Computed values

| crystal | space group | case | theory | remark | result |
|---|---|---|---|---|---|
| TiSe2O6 | R3 | Bi substituting for Ti, 1 in 4 | r2SCAN+rVV10 | - | total magnetic moment per cell 1 μ_B; highest spin moment of any atom 0.098 μ_B |
| tetragonal scheelite BiVO₄ | - | Mn atom occupying a vanadium lattice site, 1 out of 4 | r²SCAN | - | total magnetic moment per cell 2 μ_B; highest spin moment of any atom 1.567 μ_B |
| PdSe₆Cl₂ | #14 | neutral Cl-on-Pd antisite, 36-atom supercell | rev-vdW-DF2 | doubtful: the moment doesn't fit the electron count, so bands are partly filled on this k-mesh | total magnetic moment per cell 0.819 μ_B; highest spin moment of any atom 0.114 μ_B |
| β-MgMoO₄ | - | Mn atom occupying a Mo lattice site (site 2 of 2), 1 out of 4 | LDA+SOC | - | total magnetic moment per cell 0.999 μ_B; highest spin moment of any atom 0.725 μ_B; magnitude of the largest atomic orbital magnetic moment 0.029 μ_B |
| Cs₂Ni₃S₄ | #194 | Bi atom occupying a Ni lattice site, 1 out of 12 | r²SCAN | doubtful: the moment doesn't fit the electron count, so bands are partly filled on this k-mesh | total magnetic moment per cell 0.750 μ_B; highest spin moment of any atom 0.153 μ_B |
| Gd₂Ti₂O₇ pyrochlore | - | vanadium atom occupying a Ti lattice site, 1 out of 8 | PBEsol+SOC | doubtful | total magnetic moment per cell 56.63 μ_B; highest spin moment of any atom 6.733 μ_B; magnitude of the largest atomic orbital magnetic moment 0.078 μ_B |
| Cs₂Te₃ | #71 | Sb atom occupying a Te lattice site (4-fold site), 1 out of 21 | r2SCANh | - | total magnetic moment per cell 1 μ_B; highest spin moment of any atom 0.407 μ_B |
| Ca₃Y₃AgS₈ | #166 | neutral Ca vacancy, 30-atom supercell | MS1 | - | total magnetic moment per cell 2 μ_B; highest spin moment of any atom 0.263 μ_B |
| InAl₅PAs₅ | #156 | neutral In vacancy, 48-atom supercell | r2SCAN+D3(BJ) | - | total magnetic moment per cell 0.998 μ_B; highest spin moment of any atom 0.420 μ_B |
| CaSiF₆ | #225 | neutral Si vacancy, 32-atom supercell | r²SCAN | - | total magnetic moment per cell 4 μ_B; highest spin moment of any atom 0.667 μ_B |
| Ti₅Te₄ | #87 | Mn atom occupying a Ti lattice site (12-fold site), 10% Mn doping | PBEsol+SOC | doubtful | total magnetic moment per cell 1.879 μ_B |
| Sc₃InAl₂N₆ | #12 | neutral Sc vacancy (site 2 of 2), 36-atom supercell | BEEF-vdW | doubtful: the moment doesn't fit the electron count, so bands are partly filled on this k-mesh | total magnetic moment per cell 2.44 μ_B; highest spin moment of any atom 0.295 μ_B |
| GeS₂O₈ | #12 | N atom occupying an O lattice site (site 2 of 3), 1 out of 24 | r2SCAN+D3(BJ) | - | total magnetic moment per cell 1 μ_B; highest spin moment of any atom 0.523 μ_B |
| chalcopyrite MgSiP2 | I-42d | Re substituting for Mg, 1 in 16 | PBEsol | - | total magnetic moment per cell 1 μ_B; highest spin moment of any atom 0.293 μ_B |
| WMo₄S₈Se₂ | #8 | Re atom occupying a Mo lattice site (site 3 of 4), 1 out of 12 | r2SCAN+D3(BJ) | doubtful | total magnetic moment per cell 0.433 μ_B; highest spin moment of any atom 0.169 μ_B |
| stannite Cu₂CdSnS₄ | - | Co atom occupying a Cu lattice site, 1 out of 8 | r2SCAN+rVV10 | doubtful: the run may have ended in a false, metastable or unconverged electronic or spin state | total magnetic moment per cell 2.074 μ_B; highest spin moment of any atom 2.063 μ_B |
| BiO₂ | #2 | Ir atom occupying a Bi lattice site (6-fold site), 1 out of 12 | SCAN | - | total magnetic moment per cell 2 μ_B; highest spin moment of any atom 1.069 μ_B |
| Ba₂BiTaO₆ | #148 | Cr atom occupying a Bi lattice site, 1 out of 4 | r²SCAN | - | total magnetic moment per cell 3 μ_B; highest spin moment of any atom 2.672 μ_B |
| Rb₂K₂HgP₂ | #166 | S atom occupying a P lattice site, 1 out of 8 | r²SCAN | doubtful | total magnetic moment per cell 0.186 μ_B; highest spin moment of any atom 0.003 μ_B |
| Cu2ZnSnS4 | I-4 | Cr substituting for Zn, 1 in 4 | PBEsol+SOC | - | total magnetic moment per cell 3.926 μ_B; highest spin moment of any atom 3.416 μ_B; magnitude of the largest atomic orbital magnetic moment 0.036 μ_B |
| Pt₂Ni₃Cu₅ | #187 | Au atom occupying a Ni lattice site (site 2 of 2), 16.7% Au doping | LDA | doubtful | total magnetic moment per cell 0.015 μ_B |
| D019 Ni₃Al | - | neutral Al-on-Ni antisite, 24-atom supercell | TM | doubtful | total magnetic moment per cell 0.002 μ_B |
| karrooite (MgTi2O5) | Cmcm | Na substituting for Mg, 1 in 6 | MS1 | - | total magnetic moment per cell 0.999 μ_B; highest spin moment of any atom 0.105 μ_B |
| NiAsO₂ | #1 | neutral O vacancy (site 2 of 4), 32-atom supercell | r²SCAN | not the ground state | total magnetic moment per cell 8 μ_B; highest spin moment of any atom 1.621 μ_B |